crystal & space group & case & method & remark & conduction-band effective mass [mₑ] \\
\hline
Zn3SSeTe & P3m1 & - & PBE & - & 0.10 \\
HInO2 & Pmn21 & -1.2% biaxial strain in the (001) plane & r2SCAN+D4 & - & 0.27 \\
Ba3HfZr2O9 & Cmmm & +3% biaxial strain in the (001) plane & PBE & - & 0.49 \\
SnGeO4 & Cmmm & under biaxial strain of -3% in the (010) plane & PBEsol & - & 0.21 \\
melilite-type Sr2MgGe2O7 & - & under uniaxial strain of +1% in the [001] direction & r2SCAN & - & 0.42 \\
HfZr3O8 & Amm2 & +1% equibiaxial strain in (010), other strain components zero & PBE & - & 0.83 \\
WMoTe4 & P-6m2 & - & optB88-vdW & doubtful & 0.88 \\
In2Ga3P5 & R3m & - & PBE & - & 0.11 \\